{"formula": "tantalum niobium tungsten sulfide (TaNbWS6)", "sg": "Cm, #8", "xc": "r²SCAN+rVV10", "remark": "doubtful: it includes the strain energy of another functional's geometry", "formation enthalpy [eV/atom]": -1.19}